DFT results

Compound & System & Method & Remark & Result \\
\hline
unsupported (11-20) nanosheet of 3 cation layers taken from the wurtzite polymorph of ZnO (P6_3mc) & without adsorbed species & r2SCAN+rVV10 & not checked against measurements; the k-mesh can miss a band edge & χ (bulk CBM, two-surface average) 4.72 eV \\
slab model of the orthorhombic Pca21 ZrO2 (111) surface (free-standing, 5 cation layers) & P ∥ c, 4 H2O(ads) per face and 1 H⁺ transferred (+ face → − face) per 46 Å² cell & one-shot HSE06 on r2SCAN+rVV10 orbitals and geometries & not checked against measurements; some molecules are loosely bound and turn easily; sensitive to the arrangement of H; the k-mesh can miss a band edge & electron affinity from the bulk CBM at the positive polar surface 1.39 eV; electron affinity from the bulk CBM at the negative polar surface 0.56 eV \\
slab model of the orthorhombic Pca21 Hf0.5Zr0.5O2 (111) surface (free-standing, 5 cation layers) & polar axis along c, alternating Hf and Zr planes, 1 OH⁻ adsorbed on the positive surface and 1 H⁺ on the negative surface per 45 Å² cell & r2SCAN+rVV10 & not checked against measurements; sensitive to the arrangement of H; the k-mesh can miss a band edge & electron affinity from the bulk CBM at the positive polar surface 2.42 eV; electron affinity from the bulk CBM at the negative polar surface 1.87 eV \\
free-standing rock-salt (Fm-3m) MgO(100) slab with 7 cation layers & 3-by-3 cell, both faces clean & one-shot HSE06 on r2SCAN+rVV10 orbitals and geometries & not checked against measurements; the k-mesh can miss a band edge & χ (bulk CBM, two-surface average) -0.36 eV \\
a free-standing (-201) film of 10 cation layers cut from θ (C2/m) Al2O3 & indexed on a 11.8 × 2.9 × 5.6 Å cell, bare & r2SCAN+rVV10 & not checked against measurements; the k-mesh can miss a band edge & χ (bulk CBM, two-surface average) 2.80 eV \\
slab model of the orthorhombic Pca21 HfO2 (001) surface (free-standing, 3 cation layers) & polar along c, both faces bare & one-shot HSE06 on r2SCAN+rVV10 orbitals and geometries & not checked against measurements; it may have no barrier to the lower form; only metastable; the k-mesh can miss a band edge & electron affinity from the bulk CBM at the positive polar surface 0.84 eV; electron affinity from the bulk CBM at the negative polar surface 3.46 eV \\
unsupported (10-10) nanosheet of 6 cation layers taken from the wurtzite polymorph of AlN (P6_3mc) & (2×1) cell, 2 NH3(ads)/31 Å² on each side & one-shot HSE06 on r2SCAN+rVV10 orbitals and geometries & not checked against measurements; sensitive to the arrangement of H; the k-mesh can miss a band edge & χ (bulk CBM, two-surface average) 0.92 eV \\
unsupported (11-20) nanosheet of 10 cation layers taken from the wurtzite polymorph of GaN (P6_3mc) & H2O adsorbed on both faces, 1 per 29 Å² on each & one-shot HSE06 on r2SCAN+rVV10 orbitals and geometries & not checked against measurements; sensitive to the arrangement of H; the k-mesh can miss a band edge & χ (bulk CBM, two-surface average) 4.32 eV \\
isolated slab of 5 cation layers cleaved from bulk brookite TiO2 parallel to (010) & Miller indices referred to a 9.2 × 5.4 × 5.1 Å cell, clean surface & r2SCAN+rVV10 & not checked against measurements; the k-mesh can miss a band edge & χ (bulk CBM, two-surface average) 4.71 eV \\
isolated slab of 8 cation layers cleaved from bulk Fm-3m fluorite CeO2 parallel to (110) & NH3 adsorbed on both faces, 1 per 42 Å² on each & one-shot HSE06 on r2SCAN+rVV10 orbitals and geometries & not checked against measurements; sensitive to the arrangement of H; one-shot gaps come out too wide in this compound; the k-mesh can miss a band edge & electron affinity averaged over both surfaces 0.97 eV; calculated VBM–CBM gap (counting any surface states) 4.16 eV \\